Calculations on Sc4FeCu3 (space group Pmmm) with DFT (PBEsol) yield an electronic density of states near the Fermi level (within about 0.2 eV) of 0.717 states/eV per atom.
Calculations on InSnBi (space group Cm, #8) with LDA (VWN) yield an electronic density of states near the Fermi level (within about 0.2 eV) of 0.507 states/eV per atom and an avg. Fermi velocity vF of 8.191 10⁵ m/s.
With DFT (r2SCAN), we obtain for Zr2NiGeSi (space group C2/m, #12) (biaxial ε∥ = +1.2%, (001) plane) an electronic density of states near the Fermi level (within about 0.2 eV) of 0.526 states/eV per atom, a ΔE vs. the undeformed cell of 3.570 meV atom⁻¹ and a ⟨σ∥⟩ (tension positive) of 2.994 GPa.
Calculations on AlInN2 (space group P21/m) with vdW-DF-C09 yield an electronic density of states near the Fermi level (within about 0.2 eV) of 0.201 states/eV per atom.
With DFT (PBEsol), we obtain for Ir7Al3 (space group C2/m, #12) (ε_biax = +2% in the (010) plane, all other strains zero) an electronic density of states near the Fermi level (within about 0.2 eV) of 0.606 states/eV per atom, a ΔE vs. the undeformed cell of 20.86 meV atom⁻¹ and a ⟨σ∥⟩ (tension positive) of 11.44 GPa.
With optB86b-vdW, we obtain for Fe4Ga3Ge (space group P4/mmm, #123) an electronic density of states near the Fermi level (within about 0.2 eV) of 1.011 states/eV per atom, a spin polarization ratio near the Fermi energy of -51.66 % and a largest atomic spin magnetic moment of 0.684 Bohr magnetons.
With HSE06+D3(BJ), we obtain for Ta2MoS5Se (space group Cm, #8) an electronic density of states near the Fermi level (within about 0.2 eV) of 0.439 states/eV per atom.
With OFR2, we obtain for NbIr2 (space group P6/mmm, #191) an electronic density of states near the Fermi level (within about 0.2 eV) of 1.104 states/eV per atom and an avg. Fermi velocity vF of 4.706 10⁵ m/s.